Calculated properties

crystal & space group & case & method & remark & result \\
\hline
NH$_{2}$N* → NHN* + H* on Ir(100) & - & - & RPBE//rev-vdW-DF2 & not checked against measurements & ΔE$_{rxn}$ (species adsorbed separately) -0.40 eV \\
unpassivated clean GaAs(110) surface & - & reaction Zn(C2H5)2(g) → ZnC2H5* + C2H5* (dissociative adsorption; ZnC2H5 goes to the As atom and C2H5 to the Ga atom) at two top atoms that face each other across a trough (bare Ga and bare As), 1.35 nm² simulation cell & transition-state theory on rev-vdW-DF2//r2SCAN+rVV10 & r2SCAN+rVV10 missed its lab check on barriers & log10 k (s⁻¹) for barrier crossing from the adsorbed state, 400 °C 12.2 \\
vanadium mononitride & P-6m2 & Os atom occupying a vanadium lattice site (Os$_\text{V}$) & DFT (r2SCAN) & not checked against measurements & dissolution energy of Os with elemental bulk Os and V as reference states 3.91 eV \\
CF$_{2}$ on the (001) face of fluorinated monoclinic ZrO$_{2}$ with 7.5 bridging F/nm² & - & not dissociated, surface concentration 0.93E14 cm-2 & ωB97M-V//r2SCAN+rVV10 & not checked against measurements & E$_{ad}$ (negative values indicate attraction to the surface) -1.21 eV \\
amorphous 4:1:1 indium-gallium-zinc oxide & - & O atom (bonded to 4 In; 3.96 Å from the defect) at interstitial H (charge -1; as a hydroxyl; nearest metals In at 2.6 Å, In at 2.7 Å, In at 2.7 Å, In at 2.7 Å and In at 2.7 Å) & LAK on r2SCAN geometries & such values missed their lab check; a learned potential made the glass; the structure isn't a minimum in HSE06; it may ionize in a larger cell; metals trap two of the electrons, and in HSE06 such forms are almost never as stable as charge +1; the sign means little, as η is near 1 & C_Q(¹⁷O) 2.63 MHz \\
α-quartz SiO$_{2}$(0001), fully dehydroxylated, Si–O–Si bridged & - & etch step (*O)2SiF2 + HF(g) + NH3(g) → (*O)SiF3 + *OH + NH3(g) (HF breaking the Si-O back bond, with NH3 as the proton's relay; once the site has reacted with 2 HF), lateral cell size: 1.44 nm² & rev-vdW-DF2//r2SCAN+rVV10 & not checked against measurements & combined adsorption energy E$_{ads}$ of both molecules in the pre-reaction complex (negative if favourable) -1.07 eV; E$_{rxn}$ (non-interacting products minus non-interacting reactants) -0.32 eV; net energy change from separated reactants to separated products at the best site located -0.55 eV; final-state energy relative to the separated reactants (products still adsorbed) -1.12 eV \\
gaseous F2 & - & name: fluorine & binary-encounter-Bethe (BEB) theory on G0W0 levels//ωB97X-D3(BJ) & not checked against measurements & electron-impact TICS at 20 eV 0.194 Å²; electron-impact TICS at 30 eV 0.952 Å²; electron-impact TICS at 50 eV 1.88 Å²; electron-impact TICS at 70 eV 2.33 Å²; electron-impact TICS at 100 eV 2.58 Å²; electron-impact TICS at 200 eV 2.47 Å² \\
pre-reaction complex of the gas-phase ligand exchange Ta(CH$_{3}$)F$_{4}$ + Al(CH$_{3}$)$_{3}$ → Ta(CH$_{3}$)$_{2}$F$_{3}$ + Al(CH$_{3}$)$_{2}$F & - & singlet state & ωB97M-V//ωB97X-D3(BJ) & not checked against measurements & H − H(separated reactants) at 298 K -43.4 kJ/mol \\
Ru$_{2}$Al$_{3}$ & I4/mmm & Ag atom occupying an Al lattice site (Ag$_\text{Al}$), most favorable crystallographically distinct site & optB86b-vdW on r2SCAN geometries & not checked against measurements & dissolution energy of Ag with elemental bulk Ag and Al as reference states 2.48 eV \\
isolated Mn adatom on W(110) under 3% biaxial compressive strain & - & - & r2SCAN+rVV10 & this method missed its lab check on metal adatoms & adsorption energy relative to the free atom (negative = bound) -3.464 eV \\
reaction Ru(chd)(CO)3* → Ru(CO)3* + chd* on Ru(10-15) precovered with 5.9 NH per nm² & - & 1.69 nm² cell, chd: 1,3-cyclohexadiene & rev-vdW-DF2 & the layer rearranges into a higher form than its reference, and a lower one may exist; the search may have missed a lower arrangement of the layer; DFT didn't follow the whole path & r(Ru···C) of the scissile bond in the transition structure 2.62 angstrom; ν‡ (magnitude of the imaginary frequency, fixed slab) 37 cm^-1; net charge on the adsorbate at the saddle point (Bader partitioning) -1.21 e; ZPE correction to the forward barrier -0.09 eV \\
zinc(II) oxide & - & Ag–N defect pair (Ag$_\text{Zn}$–N$_\text{O}$), charge +3, spin 1/2, about Cs symmetry, nucleus: N with 1 O at 1.23 Å and 1 Ag at 2.04 Å, part of the defect and with the most spin & r2SCAN on HSE06 geometries & in a test radical the isotropic part was over 25% off the all-electron value & isotropic ¹⁴N hfcc 42.1 MHz; ¹⁴N dipolar HFCC A$_{dip}$ (A∥ = A$_{iso}$ + 2A_dip) 37.7 MHz \\
zinc-blende ZnS & - & H at an interstitial site (H$_\text{i}$), total spin moment of 1 μB in the 0 charge state and 0 μB in the -1 charge state & HSE06 + one-dimensional multiphonon theory & one charge is never the lowest (negative U); such values missed their lab check badly, and real capture can be far faster & electron trapping cross-section at 300 K, direct multiphonon mechanism, trap charge 0 before capture 1.3e-17 cm²; electron trapping cross-section at 150 K, direct multiphonon mechanism, trap charge 0 before capture 3.4e-19 cm²; electron trapping cross-section at 450 K, direct multiphonon mechanism, trap charge 0 before capture 9.9e-17 cm²; C$_{n}$ (300 K, direct multiphonon capture, defect charge q = 0 before capture) 3.3e-10 cm³/s; thermal activation energy of σ$_{n}$ near 300 K, electron capture at q = 0 0.14 eV \\
cuprite copper(I) oxide & - & vacancy–H defect pair (V$_\text{Cu}$–H$_\text{i}$), charge 0, C3v symmetry, atom: the defect's H, with 1 O as neighbours & DFT (r2SCAN) & may depend on the cell's size and k-points & H···A distance (A = nearest acceptor faced by O–H, here O) 1.57 angstrom; O···O distance to the nearest acceptor that the O–H bond points toward 2.6 angstrom; O-H···O angle to the nearest acceptor that the O-H bond points toward 180 degrees \\
otherwise clean Ge(001)-(2×1) surface & - & reaction C3H7* → H* + C3H6(g) (β-hydride elimination; the group's β H atom goes to a surface Ge atom that is two bonds from its site) at the two atoms of one dimer (Ge-C3H7 and Ge-H), 2.56 nm² simulation cell & r2SCAN+rVV10 & not checked against measurements & ΔE$_{rxn}$ (separated products) 1.88 eV; energy of reaction to the adsorbed products (desorption not included) 1.05 eV; product desorption energy 0.83 eV \\
tantalum metal & Im-3m & Li at an interstitial site (Li$_\text{i}$) & optB86b-vdW on r2SCAN geometries & not checked against measurements & solution energy of Li relative to bulk Li 4.14 eV \\
reaction Cu(Cp)* → Cu(cyclo[CCHCHCHCH])* + H* on Cu(111) & - & - & harmonic transition-state theory on RPBE//rev-vdW-DF2 & an adsorbate's ring lies on the surface, and has nearly left its metal & log10(k$_{rev}$/s⁻¹) at 300 °C, per site at unit coverages 7.7 \\
Pt$_{2}$Al$_{3}$ & P-3m1 & free-standing (01-12) slab, 0.21 nm thick,, 3-layer slab & DFT (r2SCAN) & not checked against measurements & energy per atom relative to the bulk crystal at 0 K 1.442 eV atom⁻¹; effective surface energy γ$_{eff}$ at 0 K (excess energy per nominal area) 1.53 J m-2 \\
gaseous Ti(SiMe3)(OMe)3 & - & name: trimethoxo(trimethylsilyl)titanium & ωB97X-D3(BJ) & - & distance between the titanium and silicon atoms 2.518 angstrom; center-to-ligand Ti-O separation 1.787 angstrom; bond angle ∠(O–Ti–O) 118 degrees; oxygen–titanium–silicon angle 98 degrees \\
perovskite cell of 8 BaTiO$_{3}$ units with co-substitution of 1 Ti by Mg and 2 Ba by La & - & lowest-total-energy arrangement found, relaxed lattice and positions, Amm2, c ≥ b ≥ a in pseudocubic axes & DFT-LDA & not checked against measurements; functionals disagree on whether it's polar; includes local shifts around the defects & average polar shift of Ti in the a direction 0.000 angstrom; average Ti polar off-centering along b 0.071 angstrom; average Ti polar off-centering along c 0.071 angstrom \\
hydroxylated monoclinic HfO$_{2}$(001) surface (7.6 bridging OH/nm²) & - & C atom (bonded to 3 H and N; one of 8 alike) of intact adsorbed Hf(NMe2)4, surface concentration Γ = 0.95 nm⁻² & r2SCAN+rVV10 & at best metastable, as a reacted form is lower & shortest C–H bond length 1.09 angstrom; length of the longest carbon–hydrogen bond 1.10 angstrom; C–N bond length 1.45 angstrom; height h above the top non-H atom of the adsorbate-free slab 3.1 angstrom \\
molybdenum & Im-3m & pair of substitutional Al and Ti atoms on the Mo sublattice, 108-site supercell, 2.77 Å apart on lattice sites 2.73 Å apart, no shared host neighbours & DFT (r2SCAN) & - & shortest titanium-molybdenum distance 2.72 angstrom; off-centre shift of titanium relative to its lattice site 0.04 angstrom \\
thermal ALD of ZrAl3 on Al-terminated D023-ZrAl3(110) from ZrI4, then Al(N(CH3)2)3, then H2 & - & doses: 10 Pa for 2 s then 100 Pa for 10 s then 100 Pa for 10 s, with 5 s purges & a mean-field microkinetic model on optB88-vdW//rev-vdW-DF2 (worse than guessing on published processes) & this model missed its lab check; saturation is unsure, as dense layers rebuild the surface; self-limited growth, off the film's composition, with solid ZrC favoured; not yet steady & net Al growth per cycle at 200 °C 0.47 atoms/nm²; net Zr growth per cycle at 200 °C 0.28 atoms/nm² \\
amorphous 2:3:1 indium-gallium-zinc oxide & - & Ga atom (bonded to 5 O; to 4 O without the defect; 3.71 Å from the defect) at an O vacancy (charge +2; the missing O was bonded to 2 In, 1 Ga and 1 Zn; nearest metals In at 2.3 Å, Zn at 2.3 Å, In at 2.9 Å, Ga at 2.9 Å and Ga at 3.4 Å) & LAK on r2SCAN geometries & such values missed their lab check; a learned potential made the glass & ⁷¹Ga NMR quadrupolar coupling parameter C_Q 8.5 MHz \\
reaction Al(N(CH3)3)* → Al* + N(CH3)3* on Rh(111) precovered with 9.9 AlCl per nm² & - & periodic surface cell of 1.01 square nanometres & optB88-vdW//rev-vdW-DF2 & this method puts whole depositions too far uphill; the surface itself rearranges; the layer rearranges into a higher form than its reference, and a lower one may exist; an adsorbed state may be short-lived & ΔE$_{rxn}$ (species adsorbed separately) -0.21 eV \\
amorphous 1:1:2 indium-gallium-zinc oxide & - & O atom (bonded to 1 In, 1 Ga and 1 Zn at 1.85 to 2.10 Å) (the lower in coupling of 2 such), pristine, quenched model 7 & LAK on r2SCAN geometries & such values missed their lab check; a learned potential made the glass & C_Q(¹⁷O) 4.98 MHz \\
beta-gallium(III) oxide & - & Al–Ca defect pair (Al$_\text{Ga}$–Ca$_\text{Ga}$), charge -1, on the Ga site with 6 O at 1.94 to 2.07 Å, atom: Al with 6 O at 1.82 to 2.00 Å, part of the defect & HSE06 ΔSCF on r2SCAN geometries & such values missed their lab check, which had only other elements & Al 2p binding energy minus that of aluminum substituting for gallium in charge state 0 -0.57 eV \\
aluminum nitride & - & Fe atom occupying an Al lattice site (Fe$_\text{Al}$), charge +1, spin 2, about C3v symmetry, nucleus: Fe with 4 N at 1.89 to 1.91 Å, part of the defect and with the most spin & hybrid DFT (HSE06) & transition-metal guests' couplings missed their lab check; the orbital term is left out, and may be large & principal component of the ⁵⁷Fe hyperfine tensor (smallest in absolute value) -10.1 MHz; principal component of the ⁵⁷Fe hyperfine tensor (second largest in magnitude) -10.1 MHz; largest-magnitude principal value of the ⁵⁷Fe hyperfine tensor -18.7 MHz; core-polarization contribution to the ⁵⁷Fe isotropic hyperfine coupling constant -30.4 MHz \\
near-interface Si dangling bond with three C back-bonds at SiO$_{2}$/4H-SiC(1-100) & - & 0.2 Å into the 4H-SiC from interface 1, total charge 0, reaction: Si• + HF → Si-F + H & DFT (r2SCAN) & one path at one site in one model; the released atom ends up bonded, not free; a higher saddle may be missing; the products have a lower arrangement; only H's modes are counted, with one too many at the saddle; not checked against measurements & zero-point energy correction to the forward activation energy, with hydrogen -0.005 eV; zero-point energy of the transition state minus that of the reactant state, with deuterium -0.004 eV; ΔE$_{ZPE}$,rev (H) -0.015 eV; zero-point correction to the reverse barrier with deuterium -0.011 eV; ΔE$_{ZPE}$ (reaction, H) 0.010 eV; reaction-energy shift from zero-point motion for ²H 0.007 eV \\
interstitial Ga near the a-Al$_{2}$O$_{3}$/a-InGa$_{3}$Zn$_{2}$O$_{8}$ interface & - & amorphous Al$_{2}$O$_{3}$ layer, 5.2 Å away from interface 2, bonded to 4 oxygen atom(s) when the charge is +3 and 1 when it is +1 & hybrid DFT (HSE06) & one site in one model; shallow levels aren't counted & stable defect charge from VBM to CBM of amorphous InGa$_{3}$Zn$_{2}$O$_{8}$ 3 e \\
Tl-doped 3C-SiC (F-43m) with 6.25% of the Si sites substituted (3.0×10²¹ cm⁻³) & - & periodic dopants in charge state q = 0, undoped lattice parameters from r2SCAN, w/o SOC & TASK on r2SCAN geometries & not checked against measurements; its carriers are neither clearly free nor bound; the valence band edge is ill-defined & calculated ⟨E⟩ − E$_{v}$ of the impurity band in the bandgap 0.12 eV; calculated onset of the in-gap impurity band (VBM set to zero) -0.11 eV; calculated upper edge of the dopant-induced band in the gap with respect to the valence-band maximum 0.32 eV; occupancy of the in-gap impurity band 61 %; degree of localisation on Tl of the impurity band in the gap 14 %; proportion of the impurity-induced gap states on the thallium atom's nearest neighbours 36 % \\
the reaction RhCl3* + Si* → RhCl2* + SiCl* on Si-terminated MnP-type RhSi(011) (axes b < a < c) precovered with 12.6 Si per nm² & - & 1.58 nm² cell & r2SCAN+rVV10//rev-vdW-DF2 & the same calculation in rev-vdW-DF2 missed its lab check on clean surfaces' barriers; the surface itself rearranges; the layer rearranges into a higher form than its reference, and a lower one may exist; it may split as it lands; the barrier may be too high, as the path starts above the reactants' lowest state; the search may have missed a lower arrangement of the layer; further bonds break past the saddle & reaction barrier referenced to the separately adsorbed reactants 2.41 eV \\